* low-cristobalite SiO2(101) (single-silanol coverage: 4.9 nm⁻²), band of the O-H stretch of weakly hydrogen-bonded OH bonded to Si (4 modes per cell) at the reacting site before the step O-MoOCl3* + NH3 → O-MoOCl2(NH2)* + HCl (earlier: MoOCl4 binds at O-H and loses Cl as HCl), 1.6 nm² cell: r²SCAN+rVV10 (remark: such values missed their lab check in r2SCAN+rVV10) intensity-weighted band center in the harmonic approximation 3749 1/cm, harmonic vibrational frequency upon H-to-D isotopic substitution 2731 1/cm
* wurtzite GaN (P63mc), interstitial Be, charge +2, C3v symmetry, local vibrational mode: the 3rd highest of 3, 2-fold degenerate, in a phonon gap: HSE06 at r²SCAN's lattice (remark: its lab check passed, but had no case like this) vibrational frequency in the harmonic approximation 448 1/cm
* clean Ir(111) surface, band of the up-and-down vibration of H bonded to three Ir (one mode per cell) at the reacting site after the step Ru(EtCp)2 → C14H17Ru* + H* (Ru(EtCp)2 dissociates at a C-H bond of an ethyl's CH3), 1.0 nm² cell: rev-vdW-DF2 (remark: such values missed their lab check in r2SCAN+rVV10; the product may have lower forms) vibrational frequency in the harmonic approximation 1160 1/cm
* clean Mo(110) surface, band of the rock of CH3 bonded to Al (the lower in wavenumber of 2 such; one mode per cell) at the reacting site after the step AlMe3 → AlMe2* + Me*, 1.1 nm² cell: r²SCAN+rVV10 (remark: such values missed their lab check in r2SCAN+rVV10; the product may have lower forms) vibrational frequency in the harmonic approximation 603 1/cm, harmonic vibrational frequency upon H-to-D isotopic substitution 459 1/cm
* hydroxylated (0001) surface of α-Al2O3 at a bridging OH coverage of 15.3 nm⁻², gain peak (mostly the antisymmetric C-H stretch of CH3 bonded to C) in the infrared difference spectrum (after less before, reacting groups only, field normal to the surface, 20 cm-1 line width) of the step O-H* + Si(nPr)Cl3 → O-Si(nPr)Cl2* + HCl, 1.4 nm² cell: r²SCAN+rVV10 (remark: such values missed their lab check in r2SCAN+rVV10; the product may have lower forms) vibrational frequency in the harmonic approximation 3055 1/cm
* InP, pair made of interstitial H and Cd replacing In, charge 0, C3v symmetry, further mode above the host's phonon bands: the highest of 2, largest on a P with 1 Cd and 3 In as neighbours: r2SCAN vibrational frequency in the harmonic approximation 354 1/cm
* (0001) surface of β-Si3N4 bearing 6.0 NH2 and 6.0 NH per square nanometer, gain peak (mostly the antisymmetric C-H stretch of CH3 bonded to Si) in the infrared difference spectrum (after less before, reacting groups only, field normal to the surface, 20 cm-1 line width) of the step N-H* + SiMe3Cl → N-SiMe3* + HCl, 1.5 nm² cell: r²SCAN+rVV10 (remark: such values missed their lab check in r2SCAN+rVV10; the product may have lower forms) vibrational frequency in the harmonic approximation 3091 1/cm
* AlN(10-10) passivated with one OH group on every outermost Al and one H atom on every outermost N, band of the O-H stretch of weakly hydrogen-bonded OH bonded to Al (3 modes per cell) at the reacting site before the step O-H* + Hf(NMe2)4 → O-Hf(NMe2)3* + HNMe2, 0.9 nm² cell: rev-vdW-DF2 intensity-weighted band center in the harmonic approximation 3617 1/cm
* GaAs, interstitial N, charge 0, C2v symmetry, local vibrational mode: the 3rd highest of 3, mostly of atoms other than the defect's N: HSE06 at r²SCAN's lattice (remark: may lie within the host's longitudinal optical band) harmonic frequency calculated in the 64-atom host supercell with one k-point 295 1/cm
* Ge(100)-(2×1) with 0.5 ML SH and 0.5 ML H (one of each on every dimer, SH all on one side of the row), band of the bend of GeH bonded to three Ge (2 modes per cell) at the reacting site before the step S-H* + MoO2Cl2 → S-MoO2Cl* + HCl, 1.3 nm² cell: rev-vdW-DF2 intensity-weighted band center in the harmonic approximation 513 1/cm